DFT results

Compound  Case  Theory  Remark  Result
wurtzite AlN with Hf on 6.25% of the cation sites and compensating vacancies on 2.08% of the cation sites  (0001) film at +1% biaxial strain, one quasi-random Al44Hf3N48 cell, single domain  r2SCAN+rVV10  this method missed its lab check  piezoelectric constant d33,f of a clamped film (along its normal) 6.57 pm/V
ZrO2:Ce (Pca2₁, Ce on 6.25% of cation sites)  (001) film with ε_xx = ε_yy = -3% in the film plane, one quasirandom Zr30Ce2O64 supercell, monodomain, index 1 for the long axis, index 3 for the polarization direction relative to fluorite  LDA  not checked against measurements; functionals disagree widely  piezoelectric constant d33,f of a clamped film (along its normal) -2.34 pm/V
Mg-substituted wurtzite ZnO (66.7% cation-site substitution)  (0001) film, 0% biaxial strain, one Mg32Zn16O48 SQS, single-domain  r2SCAN  the same calculation in r2SCAN+rVV10 missed its lab check  piezoelectric constant d33,f of a clamped film (along its normal) 9.56 pm/V
Y-substituted wurtzite Al0.75Sc0.25N (8.33% cation-site substitution)  (0001) film, -2% biaxial strain, one Al32Sc12Y4N48 SQS, single-domain  r2SCAN+rVV10  this method missed its lab check  piezoelectric constant d33,f of a clamped film (along its normal) 7.11 pm/V
Lu-substituted wurtzite GaN (8.33% cation-site substitution)  (0001) film, +2% biaxial strain, one Ga44Lu4N48 SQS, single-domain  r2SCAN  the same calculation in r2SCAN+rVV10 missed its lab check  piezoelectric constant d33,f of a clamped film (along its normal) 4.35 pm/V
wurtzite AlN with Gd on 33.3% of the cation sites  (0001) film at +3% biaxial strain, one quasi-random Al32Gd16N48 cell, single domain  PBEsol  the same calculation in r2SCAN+rVV10 missed its lab check  piezoelectric constant d33,f of a clamped film (along its normal) 12.77 pm/V
silicon-doped wurtzite AlN (6.25% of the cation sites) with 2.08% compensating cation vacancies  (0001) film, -2% biaxial strain, one Al44Si3N48 SQS, single-domain  r2SCAN  the same calculation in r2SCAN+rVV10 missed its lab check  piezoelectric constant d33,f of a clamped film (along its normal) 2.64 pm/V
wurtzite AlN with Ca on 8.33% of the cation sites and Hf on 8.33% of the cation sites  (0001) film at 0% biaxial strain, one quasi-random Al40Ca4Hf4N48 cell, single domain  PBEsol  the same calculation in r2SCAN+rVV10 missed its lab check  piezoelectric constant d33,f of a clamped film (along its normal) 6.89 pm/V
Lu-substituted wurtzite AlN (8.33% cation-site substitution)  (0001) film, +1% biaxial strain, one Al44Lu4N48 SQS, single-domain  r2SCAN+rVV10  this method missed its lab check  piezoelectric constant d33,f of a clamped film (along its normal) 6.30 pm/V
wurtzite GaN with La on 16.7% of the cation sites  (0001) film at -1% biaxial strain, one quasi-random Ga40La8N48 cell, single domain  PBEsol  the same calculation in r2SCAN+rVV10 missed its lab check  piezoelectric constant d33,f of a clamped film (along its normal) 2.94 pm/V
polar orthorhombic (Pca21) ZrO2 with Zn on 3.12% of the cation sites and compensating vacancies on 1.56% of the O sites  (111) film at +2% biaxial strain, one quasi-random Zr31ZnO63 cell, single domain, axis 1 the long one and 3 along the polarization as counted from fluorite  r2SCAN+rVV10  not checked against measurements  piezoelectric constant d33,f of a clamped film (along its normal) 1.01 pm/V
polar Pca2₁ phase of ZrO2 with 6.25 cat.% Gd and compensating vacancies on 1.56% of O sites  (111) film with ε_xx = ε_yy = +1% in the film plane, one quasirandom Zr30Gd2O63 supercell, monodomain, index 1 for the long axis, index 3 for the polarization direction relative to fluorite  PBEsol  not checked against measurements  piezoelectric constant d33,f of a clamped film (along its normal) 0.45 pm/V
B-substituted wurtzite AlN (4.17% cation-site substitution)  (0001) film, -2% biaxial strain, one Al46B2N48 SQS, single-domain  r2SCAN+rVV10  this method missed its lab check  piezoelectric constant d33,f of a clamped film (along its normal) 2.44 pm/V
polar orthorhombic (Pca21) Hf0.5Zr0.5O2 with Er on 6.25% of the cation sites and compensating vacancies on 1.56% of the O sites  (001) film at -2% biaxial strain, one quasi-random Hf15Zr15Er2O63 cell, single domain, axis 1 the long one and 3 along the polarization as counted from fluorite  r2SCAN  not checked against measurements  piezoelectric constant d33,f of a clamped film (along its normal) -1.62 pm/V
polar Pca2₁ phase of ZrO2 with 3.12 cat.% Mg and compensating vacancies on 1.56% of O sites  (111) film with ε_xx = ε_yy = -2% in the film plane, one quasirandom Zr31MgO63 supercell, monodomain, index 1 for the long axis, index 3 for the polarization direction relative to fluorite  r2SCAN+rVV10  not checked against measurements  piezoelectric constant d33,f of a clamped film (along its normal) -3.71 pm/V
polar orthorhombic (Pca21) ZrO2  (111) film at -3% biaxial strain, single domain, axis 1 the long one and 3 along the polarization as counted from fluorite  r2SCAN+rVV10  not checked against measurements  piezoelectric constant d33,f of a clamped film (along its normal) -4.55 pm/V
polar Pca2₁ phase of Hf0.5Zr0.5O2 with 3.12 cat.% Ba and compensating vacancies on 1.56% of O sites  (001) film with ε_xx = ε_yy = -3% in the film plane, one quasirandom Zr16Hf15BaO63 supercell, monodomain, index 1 for the long axis, index 3 for the polarization direction relative to fluorite  r2SCAN+rVV10  not checked against measurements; functionals disagree widely  piezoelectric constant d33,f of a clamped film (along its normal) -1.75 pm/V
polar orthorhombic (Pca21) ZrO2 with Ba on 3.12% of the cation sites and compensating vacancies on 1.56% of the O sites  (001) film at -1% biaxial strain, one quasi-random Zr31BaO63 cell, single domain, axis 1 the long one and 3 along the polarization as counted from fluorite  r2SCAN+rVV10  not checked against measurements  piezoelectric constant d33,f of a clamped film (along its normal) -3.69 pm/V
Hf0.5Zr0.5O2:Ge (Pca2₁, Ge on 6.25% of cation sites)  (111) film with ε_xx = ε_yy = -2% in the film plane, one quasirandom Hf15Zr15Ge2O64 supercell, monodomain, index 1 for the long axis, index 3 for the polarization direction relative to fluorite  LDA  not checked against measurements  piezoelectric constant d33,f of a clamped film (along its normal) -5.18 pm/V
germanium-doped Pca2_1 ZrO2 (6.25% of cation sites) with the dopants filling neighbouring cation planes perpendicular to the polar c axis successively  zero stress, Zr30Ge2O64 supercell, single domain, axis 1 ∥ long axis, axis 3 ∥ P (fluorite reference)  PBEsol  not checked against measurements  piezoelectric constant d33,f of a clamped film (along c) -4.47 pm/V
Mg-substituted wurtzite ZnO (50% cation-site substitution)  (0001) film, -1% biaxial strain, one Zn24Mg24O48 SQS, single-domain  PBEsol  the same calculation in r2SCAN+rVV10 missed its lab check  piezoelectric constant d33,f of a clamped film (along its normal) 6.63 pm/V
B-substituted wurtzite AlN (8.33% cation-site substitution)  (0001) film, +2% biaxial strain, one Al44B4N48 SQS, single-domain  r2SCAN  the same calculation in r2SCAN+rVV10 missed its lab check  piezoelectric constant d33,f of a clamped film (along its normal) 5.38 pm/V
B-substituted wurtzite Al0.67Sc0.33N (8.33% cation-site substitution)  (0001) film, -3% biaxial strain, one Al28Sc16B4N48 SQS, single-domain  r2SCAN+rVV10  this method missed its lab check  piezoelectric constant d33,f of a clamped film (along its normal) 5.81 pm/V
polar Pca2₁ phase of ZrO2 with 6.25 cat.% Y and compensating vacancies on 1.56% of O sites  (001) film with ε_xx = ε_yy = +2% in the film plane, one quasirandom Zr30Y2O63 supercell, monodomain, index 1 for the long axis, index 3 for the polarization direction relative to fluorite  PBEsol  not checked against measurements  piezoelectric constant d33,f of a clamped film (along its normal) -6.10 pm/V